DFT results

## gaseous InMe(dmae), name: (2-dimethylaminoethoxo)(methyl)indium
ωB97M-V//ωB97X-D3(BJ) results
In 5s contribution to the orbital occupied by the extra electron at the optimized anion geometry: 33 %
In 5p contribution to the orbital occupied by the extra electron at the optimized anion geometry: 31 %
C 2p contribution to the orbital occupied by the extra electron at the optimized anion geometry: 21 %
O 2p contribution to the orbital occupied by the extra electron at the optimized anion geometry: 4 %
share of the attached electron's orbital in the relaxed anion not accounted for by the isolated atoms' occupied shells: 4 %
excess-electron orbital RMS radius (optimised anion): 2.2 Å

## gas-phase dissociation AlMe2(CH2tBu)⁺ → AlMe(CH2tBu) + CH3⁺
ωB97M-V//ωB97X-D3(BJ) results
remark: not checked against measurements
energy change on dissociation at 0 K: 5.19 eV